- low-density a-InGaZnO4 (ρ = 5.53 g/cm³), O atom (bonded to 1 In and 2 Ga; 3.62 Å from the defect) at an O vacancy holding one H (charge -1; as H on metal; the missing O was bonded to 2 In and 1 Zn; nearest metals In at 2.0 Å, In at 2.1 Å, Zn at 2.7 Å, Zn at 3.5 Å and In at 3.6 Å): HSE06 on r2SCAN geometries (remark: such values missed their lab check; a learned potential made the glass; it may ionize in a larger cell; metals trap two of the electrons, and in HSE06 such forms are almost never as stable as charge +1) quadrupole coupling C_Q of ¹⁷O 5.83 MHz